DFT results

Task: estimate the transition-state theory on r²SCAN+rVV10 (no better than guessing on published processes) result for the initial uptake of bis(ethylcyclopentadienyl)ruthenium after the inhibitor benzotriazole (100 Pa; a layer with a one-molecule gap in each cell wherever it stays) on bare Ru(0001) versus amorphous Si$_3$N$_4$ with 4.3 NH$_2$ and 4.3 NH per nm² (precursor at 10 Pa) (remark: this method missed its lab check on sticking probabilities; first steps on ideal surfaces, not a film's selectivity; one patch of a glass that a learned potential made; the slab has a lower form; this approach missed its lab check on selectivity; uptake on Ru(0001) may be too high).
Answer: log10(R_Ru(0001)/R_Si$_3$N$_4$) for uptake at 150 °C 28.0, log10(R_Ru(0001)/R_Si$_3$N$_4$) for uptake at 250 °C 23.7 and log10(R_Ru(0001)/R_Si$_3$N$_4$) for uptake at 350 °C 20.7